Formula & Symmetry & Case & Method & Remark & Substitution energy [eV] \\
\hline
Cd$_{2}$Hg$_{2}$S$_{3}$Se & Pm & iodine-on-selenium substitution, 1 of 4 replaced & vdW-DF2 & doubtful & -0.27 \\
CaMgPd$_{2}$Si$_{2}$ (calcium magnesium palladium silicide) & P$\bar{3}$m1 & platinum-on-palladium substitution, 1 of 18 replaced & GGA-PBEsol & - & -0.47 \\
CrIr$_{3}$ intermetallic & Pm$\bar{3}$m & indium-on-chromium substitution, 1 of 8 replaced & r²SCAN & - & 1.25 \\
TaVAl$_{6}$ intermetallic & P4/mmm & titanium-on-tantalum substitution, 1 of 4 replaced & MS1 & doubtful: it includes the strain energy of another functional's geometry & -0.34 \\
FeSi (iron silicide) & Pm$\bar{3}$m & zinc-on-silicon substitution, 1 of 16 replaced & GGA-PBEsol & - & 0.89 \\
MgCN$_{2}$ & R$\bar{3}$m & nickel-on-magnesium substitution, 1 of 16 replaced & HSE06 & - & 2.29 \\
CoAg$_{2}$Al$_{2}$ intermetallic & R3m & platinum-on-cobalt substitution, 1 of 7 replaced & PET-OMat-S (machine-learned potential) & - & -1.49 \\
Cs₂AgNbSe₄ & Fddd, no. 70 & tungsten-on-niobium substitution, 1 out of 4 & PET-OMat-S (machine-learned potential) & - & 1.92 \\
TaNb$_{2}$C$_{3}$ (tantalum niobium carbide) & C2/m & oxygen-on-carbon substitution (site 1 of 2), 1 of 18 replaced & MACE-MPA-0 (machine-learned potential) & - & -2.38 \\
Ru3Ni & P-6m2 & Cu substituting for Ni, 1 in 9 & SevenNet-l3i5 (machine-learned potential) & - & 0.06 \\
Sc$_{3}$S$_{4}$ (scandium sulfide) & Cmmm & hafnium-on-scandium substitution (site 2 of 2), 1 of 12 replaced & MACE-MPA-0 (machine-learned potential) & - & 1.18 \\
cubic MgO$_{2}$ & - & bromine-on-oxygen substitution, 1 of 32 replaced & LDA & doubtful: it includes the strain energy of another functional's geometry & 3.87 \\
ordered Ga$_{0.75}$Al$_{0.25}$P & C222$_{1}$ & indium-on-gallium substitution (site 1 of 2), 1 of 12 replaced & HSE06 & doubtful: it includes the strain energy of another functional's geometry & 0.51 \\
D022 NbAl$_{3}$ & I4/mmm & germanium-on-aluminum substitution (site 2 of 2), 1 of 27 replaced & LDA & doubtful: it includes the strain energy of another functional's geometry & 0.45 \\
WMoS2Se2 & Pmn21 & Ga substituting for W, 1 in 4 & LDA & doubtful: it includes the strain energy of another functional's geometry & 4.40 \\
alpha-Ti$_{2}$O$_{3}$ & - & palladium-on-titanium substitution, 1 of 16 replaced & r2SCAN+D3(BJ) & - & 4.97 \\
HgGa$_{4}$Sb$_{4}$Te & R3m & bismuth-on-antimony substitution (site 3 of 4), 1 of 16 replaced & HSE06 & doubtful: it includes the strain energy of another functional's geometry & 0.44 \\
HfTi$_{3}$C$_{2}$N$_{2}$ & P4/mmm & tin-on-titanium substitution (next to 4 C and 2 N), 1 of 12 replaced & r²SCAN & - & 6.19 \\
Co$_{2}$AgAl$_{4}$ intermetallic & R3m & manganese-on-cobalt substitution (3-fold site), 1 of 8 replaced & PET-OMat-S (machine-learned potential) & - & -0.23 \\
Sc4InC2S & P-6m2 & Si substituting for In, 1 in 4 & HSE06 & - & 0.52 \\
delta′-NbN & P6$_{3}$/mmc & hydrogen-on-nitrogen substitution, 1 of 18 replaced & PET-MAD-S 1.6 (machine-learned potential) & - & 2.17 \\
Ni$_{2}$Si$_{3}$ (nickel silicide) & P6$_{3}$/mmc & aluminum-on-nickel substitution, 1 of 12 replaced & GGA-PBEsol & - & 1.94 \\
gamma-MoC & P$\bar{6}$m2 & lutetium-on-molybdenum substitution, 1 of 18 replaced & HSE06 & - & 3.23 \\
Sr$_{2}$CoTeO$_{6}$ & P2$_{1}$/c & chromium-on-cobalt substitution, 1 of 4 replaced & r2SCAN+rVV10 & - & -1.44 \\
YSi$_{3}$ (yttrium silicide) & I4/mmm & tantalum-on-yttrium substitution (site 1 of 2), 1 of 8 replaced & PET-OMat-S (machine-learned potential) & - & 2.06 \\
Ge$_{3}$P$_{4}$ & P$\bar{4}$3m & boron-on-germanium substitution, 1 of 24 replaced & N12 & doubtful: it includes the strain energy of another functional's geometry & 0.82 \\
Y$_{8}$BTe$_{4}$Se$_{3}$ & R$\bar{3}$m & sulfur-on-tellurium substitution (site 1 of 2), 1 of 8 replaced & r2SCAN+SOC & doubtful: it includes the strain energy of another functional's geometry & -0.14 \\
Hf$_{2}$ZrC$_{2}$N & P3m1 & niobium-on-hafnium substitution (next to 3 C and 3 N), 1 of 8 replaced & r²SCAN & - & 1.34 \\
zinc-blende BeTe & - & phosphorus-on-tellurium substitution, 1 of 27 replaced & mBEEF & doubtful: it includes the strain energy of another functional's geometry & 1.28 \\
GaB$_{2}$P$_{3}$ & Cm & sulfur-on-phosphorus substitution (site 2 of 6), 1 of 12 replaced & PET-MAD-S 1.6 (machine-learned potential) & - & 0.39 \\
Au3Ag7In2 & P3m1 & Li substituting for Ag (site 1 of 7), 1 in 28 & GGA-PBEsol & - & -0.77 \\
HfTi$_{3}$VN$_{5}$ (hafnium titanium vanadium nitride) & R3m & iron-on-vanadium substitution, 1 of 4 replaced & PET-OMat-S (machine-learned potential) & - & 2.13 \\